[rev-vdW-DF2] CH3CH2O on the (111) surface of iridium precovered with 7.8 CO species per nm², in-plane cell area 1.03 nm²: shortest bond from adsorbate O to surface Ir = 1.99 Å, longest C-H bond length within the adsorbate = 1.13 Å, C-C bond length within the adsorbate = 1.52 Å, C-O bond length within the adsorbate = 1.40 Å